Simulation summary

compound & case & functional & remark & result \\
\hline
dmap release from surface-bound Al(C2H5)(dmap) on Al-terminated Ni2Al3(10-11), with both fragments remaining adsorbed & dmap: 1-dimethylamino-2-propoxide & harmonic transition-state theory on optB88-vdW//rev-vdW-DF2 & the same calculation in rev-vdW-DF2 missed its lab check on barriers; DFT didn't follow the whole path & log10 of the rate constant of the forward reaction in s⁻¹ at 200 °C 4.5; log10 of the rate constant of the forward reaction in s⁻¹ at 300 °C 6.0; log10 of the rate constant of the forward reaction in s⁻¹ at 400 °C 7.0; log10 kb (s⁻¹ per site, unit coverages) at 300 °C 4.5 \\
surface reaction MoBr4* + SiCl3* ⟶ MoBr3* + SiBrCl3* on the Si-terminated Mo5Si3(110) slab & - & harmonic transition-state theory on RPBE//rev-vdW-DF2 & the path's real top is probably higher; only an estimate, as no saddle converged & log₁₀(k1/s⁻¹), forward step, per site with θ = 1 for each adsorbed reactant, T = 200 °C 7.0; log₁₀(k1/s⁻¹), forward step, per site with θ = 1 for each adsorbed reactant, T = 300 °C 8.0; log₁₀(k1/s⁻¹), forward step, per site with θ = 1 for each adsorbed reactant, T = 400 °C 8.7; log10 kb (s⁻¹ per site, unit coverages) at 300 °C 0.5 \\
surface reaction MoCl5(ads) + Zn(ads) → MoCl4(ads) + ZnCl(ads) on Mo(110) bearing 14.3 preadsorbed Zn per nm² & 1.12 nm² cell & harmonic transition-state theory on rev-vdW-DF2 & this method missed its lab check on clean surfaces' barriers; close to its periodic image, so may depend on the cell's size; the path may rise further; only an estimate, as no saddle converged; may be too fast, as any rise to the separated fragments isn't counted & log₁₀(k1/s⁻¹), forward step, per site with θ = 1 for each adsorbed reactant, T = 200 °C 10.1; log₁₀(k1/s⁻¹), forward step, per site with θ = 1 for each adsorbed reactant, T = 300 °C 10.4; log₁₀(k1/s⁻¹), forward step, per site with θ = 1 for each adsorbed reactant, T = 400 °C 10.6 \\
the reaction SiN(CH3)2* + H* → HN(CH3)2* + Si* on Sc/Si-terminated ScSi(010) (axes c < a < b) & - & harmonic transition-state theory on optB88-vdW//rev-vdW-DF2 & the same calculation in rev-vdW-DF2 missed its lab check on barriers; a lower path, on which other bonds change too, may exist & log₁₀(k1/s⁻¹), forward step, per site with θ = 1 for each adsorbed reactant, T = 200 °C -7.2; log₁₀(k1/s⁻¹), forward step, per site with θ = 1 for each adsorbed reactant, T = 300 °C -3.6; log₁₀(k1/s⁻¹), forward step, per site with θ = 1 for each adsorbed reactant, T = 400 °C -1.1; log10 kb (s⁻¹ per site, unit coverages) at 300 °C -3.1 \\
the reaction RuO3* → RuO2* + O* on Al/Ru-terminated RuAl(110) & - & harmonic transition-state theory on rev-vdW-DF2 & this method missed its lab check on barriers; the barrier may be far too high, as the top wasn't joined to the reactant; no saddle, as the path falls straight to the products & log10 of the rate constant of the forward reaction in s⁻¹ at 200 °C 8.4; log10 of the rate constant of the forward reaction in s⁻¹ at 300 °C 9.1; log10 of the rate constant of the forward reaction in s⁻¹ at 400 °C 9.6; log10 kb (s⁻¹ per site, unit coverages) at 300 °C 3.8; log10 γ at 300 °C, γ = reaction probability per gas-surface collision 0.0 \\
NO* dissociation to N* and O* on the Si/Ti-terminated Ti5Si3(0001) surface & - & harmonic transition-state theory on rev-vdW-DF2 & this method missed its lab check on barriers; the program warned about an electronic state & log10 of the rate constant of the forward reaction in s⁻¹ at 200 °C 11.0; log10 of the rate constant of the forward reaction in s⁻¹ at 300 °C 11.4; log10 of the rate constant of the forward reaction in s⁻¹ at 400 °C 11.6 \\
dissociation of adsorbed WO2Cl2 into adsorbed WO2Cl and Cl on O-covered, Si-terminated tetragonal WSi2(112) (12.1 O nm⁻²) & 1.24 nm² cell & harmonic transition-state theory on RPBE//rev-vdW-DF2 & the surface itself rearranges; the layer rearranges into a higher form than its reference, and a lower one may exist; an adsorbed state may be short-lived; it may split as it lands; the saddle has no imaginary mode on a rigid slab; may include a further rebuilding of the surface; may be too fast, as any rise to the separated fragments isn't counted; the reactant is unbound in this method, so this means little & log10 of the rate constant of the forward reaction in s⁻¹ at 200 °C -1.7; log10 of the rate constant of the forward reaction in s⁻¹ at 300 °C 0.8; log10 of the rate constant of the forward reaction in s⁻¹ at 400 °C 2.4 \\
reaction Ni(acac)2* → Ni(CH3C(O)CHC(CH2)O)(acac)* + H* on Ni/Si-terminated NiSi(111) precovered with 5.2 Cl per nm² & 1.54 nm² cell, acac: acetylacetonate & harmonic transition-state theory on RPBE//rev-vdW-DF2 & the layer rearranges into a higher form than its reference, and a lower one may exist; the search may have missed a lower arrangement of the layer; may be too fast, as any rise to the separated fragments isn't counted; the reactant is unbound in this method, so this means little & log10 of the rate constant of the forward reaction in s⁻¹ at 200 °C -1.0; log10 of the rate constant of the forward reaction in s⁻¹ at 300 °C 1.4; log10 of the rate constant of the forward reaction in s⁻¹ at 400 °C 3.1 \\
the reaction RuF5* → RuF4* + F* on Ru/Si-terminated CsCl-type RuSi(110) precovered with 3.1 N(CH3)2 per nm² & 0.97 nm² cell & harmonic transition-state theory on rev-vdW-DF2 & this method missed its lab check on clean surfaces' barriers; an adsorbed state may be short-lived; the saddle has no imaginary mode on a rigid slab; may be too fast, as any rise to the separated fragments isn't counted & log10 of the rate constant of the forward reaction in s⁻¹ at 200 °C 12.1; log10 of the rate constant of the forward reaction in s⁻¹ at 300 °C 12.2; log10 of the rate constant of the forward reaction in s⁻¹ at 400 °C 12.3 \\
SiH2Cl2* dissociation into SiHCl2* and H* on Si-terminated NbSi2(10-12) with 5.2 preadsorbed I atoms per nm² & 1.53 nm² cell & harmonic transition-state theory on rev-vdW-DF2 & this method missed its lab check on clean surfaces' barriers; the surface itself rearranges; the layer rearranges into a higher form than its reference, and a lower one may exist; the barrier may be far too high, as the top wasn't joined to the reactant; no saddle, as the path falls straight to the products & log10 of the rate constant of the forward reaction in s⁻¹ at 200 °C 7.6; log10 of the rate constant of the forward reaction in s⁻¹ at 300 °C 8.2; log10 of the rate constant of the forward reaction in s⁻¹ at 400 °C 8.7 \\
reaction RhCl(CO)2* + Al* → Rh(CO)2* + AlCl* on Al/Rh-terminated RhAl(110) precovered with 15.8 Al per nm² & 1.01 nm² cell & harmonic transition-state theory on rev-vdW-DF2 & this method missed its lab check on clean surfaces' barriers; the surface itself rearranges; a bond is so stretched that an adsorbate may be little more than its pieces; an adsorbed state may be short-lived; it may split as it lands; no saddle, as the path falls straight to the products; may be too fast, as any rise to the separated fragments isn't counted & log₁₀(k1/s⁻¹), forward step, per site with θ = 1 for each adsorbed reactant, T = 200 °C 13.0; log₁₀(k1/s⁻¹), forward step, per site with θ = 1 for each adsorbed reactant, T = 300 °C 13.1; log₁₀(k1/s⁻¹), forward step, per site with θ = 1 for each adsorbed reactant, T = 400 °C 13.1 \\
surface reaction Zn(C2H5)2(ads) → Zn(C2H5)(ads) + C2H5(ads) on Rh(111) at an initial C2H5 coverage of 5.0 nm⁻² & 1.01 nm² cell & harmonic transition-state theory on RPBE//rev-vdW-DF2 & an adsorbed state may be short-lived; only a state on top of the layer, and a chemisorbed one may have been missed; the saddle has no imaginary mode on a rigid slab; getting through the layer probably has a higher barrier; the saddle is mainly another motion than the bond's breaking; may be too fast, as any rise to the separated fragments isn't counted; the reactant is unbound in this method, so this means little & log10 of the rate constant of the forward reaction in s⁻¹ at 200 °C -2.7; log10 of the rate constant of the forward reaction in s⁻¹ at 300 °C -0.3; log10 of the rate constant of the forward reaction in s⁻¹ at 400 °C 1.4 \\